Simulation summary

Compound  Symmetry  Method  Average Bader volume per Sr atom [Å^3]  Average Bader volume per Mg atom [Å^3]  Average Bader volume per In atom [Å^3]  Average Bader volume per Sn atom [Å^3]
Sr2Mg3InSn4 intermetallic  P-4m2, #115  r2SCAN meta-GGA  22.8  8.1  29.9  46.5